[r²SCAN+rVV10] Ba3SiS5 in I4/mcm: calculated band gap = 2.53 eV
[HSE] KNiNpSe3 in P21/m: calculated band gap = 0.00 eV
[HSE] C₁₆H₁₁NOS₂ in #2: calculated band gap = 3.33 eV
[r²SCAN] Rb₂Li₂ThO₄ in #12: calculated band gap = 4.28 eV